Computed values

1. PdCo₂Pt₅Ni₂ in P2/m: EAM (force field) frequency of the lowest Γ-point optical mode (negative values denote imaginary frequencies) 44.79 cm^-1
2. Sr₂SeI₂ in R3̄m: PBEsol+D3(BJ) frequency of the lowest Γ-point optical mode (negative values denote imaginary frequencies) 50.57 cm^-1, average high-frequency dielectric constant 4.505, directionally averaged long-wavelength refractive index 2.122, Δn (ne − no) -0.022
3. U₂N₂Se in P3̄m1: DFT (PBEsol) frequency of the lowest Γ-point optical mode (negative values denote imaginary frequencies) 104.3 cm^-1
4. SrNbF₆ in Fm3̄m: DFT (PBEsol) frequency of the lowest Γ-point optical mode (negative values denote imaginary frequencies) 35.07 cm^-1
5. AsSeCl in P21/m: MACE-MPA-0+D3(BJ) (machine-learned potential) frequency of the lowest Γ-point optical mode (negative values denote imaginary frequencies) 52.52 cm^-1
6. SrAg₂S₂ in I4/mmm: r2SCAN meta-GGA frequency of the lowest Γ-point optical mode (negative values denote imaginary frequencies) 32.04 cm^-1
7. CdPbAs₂ in Ama2: MACE-MPA-0 (machine-learned potential) frequency of the lowest Γ-point optical mode (negative values denote imaginary frequencies) 34.18 cm^-1
8. Ti₄N₂O₅ in I4cm, using the Zr₄N₂O₅ cell parameters: MACE-MPA-0 (machine-learned potential) frequency of the lowest Γ-point optical mode (negative values denote imaginary frequencies) -100.2 cm^-1
9. C16H8Br2N2O2 in P21/c: HSE06+D3 frequency of the lowest Γ-point optical mode (negative values denote imaginary frequencies) 38.62 cm^-1
10. ZrRuCoGa in F4̄3m: MACE-MPA-0 (machine-learned potential) frequency of the lowest Γ-point optical mode (negative values denote imaginary frequencies) 181.6 cm^-1
11. Zr₂MnIr₂ZnAl₂ in Fmm2: MACE-MPA-0 (machine-learned potential) frequency of the lowest Γ-point optical mode (negative values denote imaginary frequencies) -43.78 cm^-1
12. Ga₂Al₃BN₆ in R3: PET-OMat-S (machine-learned potential) frequency of the lowest Γ-point optical mode (negative values denote imaginary frequencies) 182.1 cm^-1
13. LaAlPAs in Cm: PET-OMat-S+D3(BJ) (machine-learned potential) frequency of the lowest Γ-point optical mode (negative values denote imaginary frequencies) 61.31 cm^-1
14. TaPd₈ in I4/mmm: DFT (PBEsol) frequency of the lowest Γ-point optical mode (negative values denote imaginary frequencies) 113.6 cm^-1
15. Na₅CuO₂Te in P4/mmm: DFT (PBEsol) frequency of the lowest Γ-point optical mode (negative values denote imaginary frequencies) 92.05 cm^-1
16. Li3N in P6/mmm, -2% biaxial strain in the (0001) plane: AM05 frequency of the lowest Γ-point optical mode (negative values denote imaginary frequencies) -117.9 cm^-1